Computed values

compound, symmetry, case, method, remark, result
GaAs, -, "tin dopant on an arsenic site (Sn(As)), charge +1, 2 unpaired electrons, no free-carrier scattering, 1e20 defects/cm³", r²SCAN + T-matrix and Boltzmann transport, "this method missed its lab check on dopants that give free carriers; the defect's scattering is probably a little low; leaves out scattering by the defect's spin or reorientation; rough, as its electronic state depends on the k-points; sensitive to a small gap between the defect's levels", reduction in lattice thermal conductivity at 300 K 42 %; additional thermal resistivity at 300 K 17 m K/kW
β-Si3N4, No. 176, "arsenic dopant on a nitrogen site (As(N)), 6h N site, charge -2, As relaxed off the site, no free-carrier scattering, 1e20 defects/cm³, averaged over directions", HSE06 (partly with r²SCAN force constants) + T-matrix and Boltzmann transport, the same calculation in r2SCAN missed its lab check on dopants that give free carriers; the defect's scattering is probably a little low; may not be converged in the phonon mesh; this method makes the pure crystal's conductivity far too high; a defect's relative effect may be much too large, reduction in lattice thermal conductivity at 300 K 70 %
Ge, -, "phosphorus interstitial (P(i)), charge -1, no free-carrier scattering, 1e20 defects/cm³", HSE06 (partly with r²SCAN force constants) + T-matrix and Boltzmann transport, "the same calculation in r2SCAN missed its lab check on dopants that give free carriers; rough, as its electronic state depends on the k-points; rough, as an atom is too loosely held to be harmonic", reduction in lattice thermal conductivity at 300 K 42 %; additional thermal resistivity at 300 K 11 m K/kW
rhombohedral ZnInGaO4, No. 160, "silver dopant on a gallium site (Ag(Ga)), ordered model, neutral, 1e20 defects/cm³, averaged over directions", r²SCAN + T-matrix and Boltzmann transport, "this method missed its lab check; the real, disordered material conducts heat much less well; probably a little high, from the phonon mesh", reduction in lattice thermal conductivity at 300 K 21 %; additional thermal resistivity at 300 K 11 m K/kW
wurtzite AlN, P63mc, "interstitial Pt, neutral, 1e20 defects/cm³, averaged over directions", r²SCAN + T-matrix and Boltzmann transport, this method missed its lab check, reduction in lattice thermal conductivity at 300 K 78 %; additional thermal resistivity at 300 K 10 m K/kW
ZnSe, -, "phosphorus dopant on a selenium site (P(Se)), charge -1, no free-carrier scattering, 1e20 defects/cm³", r²SCAN + T-matrix and Boltzmann transport, this method missed its lab check on dopants that give free carriers; the defect's scattering is probably a little low, reduction in lattice thermal conductivity at 300 K 11 %; additional thermal resistivity at 300 K 6.9 m K/kW
cubic BAs, No. 216, "iron interstitial (Fe(i)), charge +1, 3 unpaired electrons, no free-carrier scattering, 1e20 defects/cm³", r²SCAN + T-matrix and Boltzmann transport, "this method missed its lab check on dopants that give free carriers; leaves out scattering by the defect's spin or reorientation; rough, as its electronic state depends on the k-points", reduction in lattice thermal conductivity at 300 K 91 %; additional thermal resistivity at 300 K 6.6 m K/kW
rutile SnO2, No. 136, "iron dopant on a tin site (Fe(Sn)), charge -1, 5 unpaired electrons, no free-carrier scattering, 1e20 defects/cm³, averaged over directions", r²SCAN + T-matrix and Boltzmann transport, this method missed its lab check on dopants that give free carriers; the defect's scattering is probably a little low; leaves out scattering by the defect's spin or reorientation, reduction in lattice thermal conductivity at 300 K 8.1 %; additional thermal resistivity at 300 K 1.9 m K/kW
4H-SiC, P63mc, "Re on Si's site, 4H polytype, hexagonal (h) Si site, charge +1, 2 unpaired electrons, no free-carrier scattering, 1e20 defects/cm³, averaged over directions", PBEsol (partly with r²SCAN force constants) + T-matrix and Boltzmann transport, "the same calculation in r2SCAN missed its lab check on dopants that give free carriers; the defect's scattering is probably a little low; leaves out scattering by the defect's spin or reorientation; from a small supercell, whose images affect the defect strongly", reduction in lattice thermal conductivity at 300 K 70 %; additional thermal resistivity at 300 K 5.6 m K/kW
cubic C, No. 227, "iodine on a lattice site (I(C)), charge +2, 1 unpaired electron, no free-carrier scattering, 1e20 defects/cm³", HSE06 (partly with r²SCAN force constants) + T-matrix and Boltzmann transport, "the same calculation in r2SCAN missed its lab check on dopants that give free carriers; leaves out scattering by the defect's spin or reorientation; from a small supercell, whose images affect the defect strongly", reduction in lattice thermal conductivity at 300 K 87 %; additional thermal resistivity at 300 K 2.5 m K/kW
GaP, -, "arsenic interstitial (As(i)), charge -1, no free-carrier scattering, 1e20 defects/cm³", HSE06 (partly with r²SCAN force constants) + T-matrix and Boltzmann transport, "the same calculation in r2SCAN missed its lab check on dopants that give free carriers; the defect's scattering is probably a little low; from a small supercell, whose images affect the defect strongly", reduction in lattice thermal conductivity at 300 K 78 %; additional thermal resistivity at 300 K 31 m K/kW
ZnO, -, "nitrogen dopant on an oxygen site (N(O)), charge +1, 2 unpaired electrons, no free-carrier scattering, 1e20 defects/cm³, averaged over directions", PBEsol (partly with r²SCAN force constants) + T-matrix and Boltzmann transport, "the same calculation in r2SCAN missed its lab check on dopants that give free carriers; the defect's scattering is probably a little low; leaves out scattering by the defect's spin or reorientation; from a small supercell, whose images affect the defect strongly; sensitive to a small gap between the defect's levels", reduction in lattice thermal conductivity at 300 K 25 %; additional thermal resistivity at 300 K 7.4 m K/kW
zinc-blende BP, F-43m, "interstitial Co, charge +1, 2 unpaired electrons, no free-carrier scattering, 1e20 defects/cm³", r²SCAN + T-matrix and Boltzmann transport, this method missed its lab check on dopants that give free carriers; leaves out scattering by the defect's spin or reorientation, reduction in lattice thermal conductivity at 300 K 62 %; additional thermal resistivity at 300 K 3.5 m K/kW
InP, -, "tungsten dopant on an indium site (W(In)), neutral, 1 unpaired electron, 1e20 defects/cm³", HSE06 (partly with r²SCAN force constants) + T-matrix and Boltzmann transport, "the same calculation in r2SCAN missed its lab check; leaves out scattering by the defect's spin or reorientation; from a small supercell, whose images affect the defect strongly", reduction in lattice thermal conductivity at 300 K 51 %; additional thermal resistivity at 300 K 15 m K/kW